Calculated properties

| Crystal | System | Functional | Remark | Result |
|---|---|---|---|---|
| a-HfO2 with a surface OH coverage of 6.7 per nm² | reaction [C5HF6O2]* + Hf(NMe2)4 → NMe2* + [C5HF6O2]Hf(NMe2)3* (Hf(NMe2)4 = tetrakis(dimethylamido)hafnium) at a full inhibitor layer of hexafluoroacetylacetone (enol) (bound by Hhfac + OH* → C5HO2F6* + H2O; 2.5 per nm²), 1.19 nm² supercell | rev-vdW-DF2//r2SCAN+rVV10 | not checked against measurements; from a constrained structure, not a true saddle; one patch of a glass that a learned potential made | transition-state energy (relative to the separated reactants) 3.13 eV; activation barrier (from the adsorbed state) 3.68 eV |
| Ru (0001), bare | reaction RuCp2 → C10H9Ru* + H* (by C-H scission; RuCp2 = bis(cyclopentadienyl)ruthenium) at a full inhibitor layer of (dimethylamino)trimethylsilane (bound by SiMe3(NMe2) → SiC5H14N* + ½ H2; 1.9 per nm²), less one molecule per cell,, 1.57 nm² supercell | r2SCAN+rVV10 | not checked against measurements; other bonds change too; the inhibitors move aside, over an unknown barrier | transition-state energy (relative to the separated reactants) -1.95 eV; shift of the transition-state energy by the inhibitor (inhibited less uninhibited surface, each at its best site) 0.13 eV; reaction energy (from the separated reactants to the adsorbed products) -2.40 eV |
| methylated a-SiO2 (SiOCH model) with 2.8 Si-CH3 and 1.4 OH per nm² | reaction C-H* + RuO4 → C-(RuO4·H)* at a full inhibitor layer of pivalic acid (bound by tBuCOOH + OH* → C5H9O2* + H2O; 0.7 per nm²), 1.45 nm² supercell | optB88-vdW//r2SCAN+rVV10 | not checked against measurements; one patch of a glass that a learned potential made; the slab may have a lower form | transition-state energy (relative to the separated reactants) 0.84 eV; activation barrier (from the adsorbed state) 1.55 eV; shift of the transition-state energy by the inhibitor (inhibited less uninhibited surface, each at its best site) 0.16 eV; reaction energy (from the separated reactants to the adsorbed products) -0.76 eV |
| W (110), bare | reaction Ta(NtBu)(NMe2)3 → Ta(NtBu)(NMe2)2* + NMe2* (Ta(NtBu)(NMe2)3 = (tert-butylimido)tris(dimethylamido)tantalum) at a full inhibitor layer of aniline (bound by aniline → C6H6N* + ½ H2; 2.0 per nm²), less one molecule per cell,, 1.48 nm² supercell | r2SCAN+rVV10 | not checked against measurements; an unconfirmed saddle | transition-state energy (relative to the separated reactants) -2.32 eV; activation barrier (from the adsorbed state) 0.16 eV; shift of the transition-state energy by the inhibitor (inhibited less uninhibited surface, each at its best site) 2.00 eV |
| Cu (111), bare | reaction [C4H9O3P]H* + RuO4 → [C4H9O3P]RuO3(OH)* at a full inhibitor layer of butylphosphonic acid (bound by BuPO3H2 → PC4H10O3* + ½ H2; 5.4 per nm²), less one molecule per cell,, 1.48 nm² supercell | optB88-vdW//r2SCAN+rVV10 | not checked against measurements; its electronic state is in doubt; the reference layer relaxed to a lower form; the top may be a constrained point on the way into the layer | transition-state energy (relative to the separated reactants) -0.04 eV |
| clean (100) surface of TiN | reaction [C4H9O3P]H* + HfCl4 → [C4H9O3P]HfCl3* + HCl at a full inhibitor layer of butylphosphonic acid (bound by BuPO3H2 → PC4H10O3* + ½ H2; 5.6 per nm²), 1.78 nm² supercell | optB88-vdW//r2SCAN+rVV10 | not checked against measurements; from a constrained structure, not a true saddle | transition-state energy (relative to the separated reactants) 4.68 eV |
| amorphous Si3N4 surface with 4.3 NH2 nm⁻² and 4.3 NH nm⁻² | reaction N-H* + MoCl5 → N-MoCl4* + HCl at a full inhibitor layer of HCOOH (bound by HCOOH + NH2* → CHO2* + NH3; 4.3 per nm²), less one molecule per cell,, 1.16 nm² supercell | r2SCAN+rVV10 | not checked against measurements; its edge-sharing tetrahedra may be unusually reactive; one patch of a glass that a learned potential made; the slab has a lower form | transition-state energy (relative to the separated reactants) 0.06 eV; activation barrier (from the adsorbed state) 1.34 eV; shift of the transition-state energy by the inhibitor (inhibited less uninhibited surface, each at its best site) 1.06 eV; reaction energy (from the separated reactants to the adsorbed products) -1.23 eV; reaction energy (from the separated reactants to the separated products) -0.83 eV |
| a-Al2O3 with a surface OH coverage of 7.2 per nm² | reaction O-H* + MoCl5 → O-MoCl4* + HCl at a full inhibitor layer of pivalic acid (bound by tBuCOOH + OH* → C5H9O2* + H2O; 3.6 per nm²), less one molecule per cell,, 1.11 nm² supercell | optB88-vdW//r2SCAN+rVV10 | not checked against measurements; from a constrained structure, not a true saddle; one patch of a glass that a learned potential made; the slab has a lower form; the true top may be higher | transition-state energy (relative to the separated reactants) 0.11 eV; activation barrier (from the adsorbed state) 1.13 eV; shift of the transition-state energy by the inhibitor (inhibited less uninhibited surface, each at its best site) 1.34 eV |